Simulation summary

Within r2SCAN ΔSCF, an In atom (neighbours O at 2.15, 2.23, 2.33, 2.34, 2.51 and 2.56 Å; H at 1.73 Å; nearest metal Zn at 3.29 Å; 1.73 Å from the defect) at an O vacancy with one H 2.8 Å away (charge -1; as H on metal; the missing O was bonded to 3 In; the metals nearest to the vacant site are In at 1.5 Å, In at 1.9 Å, In at 2.3 Å, In at 2.8 Å and In at 3.4 Å) in amorphous ternary oxide containing indium and zinc in a mole ratio of 5 to 1 (remark: not checked against measurements; a learned potential made the glass; metals trap two of the electrons, and in HSE06 such forms are almost never as stable as charge +1; without the cell's charged background, about 0.2 eV higher per unit of positive charge) is found to have a core-level In 3d binding-energy shift (relative to its element's mean in the defect-free film) of -0.05 eV.
An In atom (bonded to 5 O at 2.08 to 2.26 Å; 5.6 Å from the defect's centre; 1.1 Å into the amorphous InGaZnO4 from the interface) at an O vacancy with added H (charge +3; 0.4 Å into the amorphous InGaZnO4 from the interface) in a stack of amorphous Al2O3 film on amorphous InGaZnO4 was studied in PBEsol ΔSCF on HSE06 geometries (remark: atoms' shifts narrowly missed their lab check; one small model of the interface; includes a wider rearrangement of the stack; an unsure alignment; atoms move off their sites; the passivant doesn't stay bonded at the defect), where its core-level In 3d binding-energy shift (relative to the same atom without the defect) equals 0.64 eV, its initial-state part of the In 3d shift (relative to the same atom without the defect) equals 0.77 eV and its final-state (screening) part of the In 3d shift (relative to the same atom without the defect) equals -0.13 eV.
Within LAK ΔSCF on r2SCAN geometries, an In atom (with a share of the trapped electrons; neighbours O at 2.06, 2.11 and 2.13 Å; nearest metal Ga at 2.64 Å; 5.34 Å from the defect) at interstitial H (charge -1; as a hydroxyl; nearest metals In at 2.5 Å, In at 2.7 Å, In at 2.7 Å, In at 2.7 Å and In at 2.8 Å) in amorphous In-Ga oxide (In:Ga = 2:1) (remark: not checked against measurements; a learned potential made the glass; metals trap two of the electrons, and in HSE06 such forms are almost never as stable as charge +1; includes a lasting rearrangement of the glass; without the cell's charged background, about 0.2 eV higher per unit of positive charge) is found to have a core-level In 3d binding-energy shift (relative to its element's mean in the defect-free film) of -0.02 eV.
Within LAK ΔSCF on r2SCAN geometries, an In atom (with a share of the trapped electrons; neighbours O at 2.23, 2.25, 2.28 and 2.30 Å; nearest metal Zn at 3.10 Å; 1.66 Å from the defect) at an O vacancy with one H 3.3 Å away (charge -1; as H on metal; the missing O was bonded to 3 In and 1 Zn; the metals nearest to the vacant site are In at 1.7 Å, In at 2.1 Å, In at 2.5 Å, In at 2.7 Å and Zn at 3.7 Å) in amorphous In-Ga-Zn oxide (In:Ga:Zn = 3:1:2) (remark: not checked against measurements; a learned potential made the glass; it may ionize in a larger cell; metals trap two of the electrons, and in HSE06 such forms are almost never as stable as charge +1; without the cell's charged background, about 0.2 eV higher per unit of positive charge) is found to have a core-level In 3d binding-energy shift (relative to its element's mean in the defect-free film) of -0.42 eV.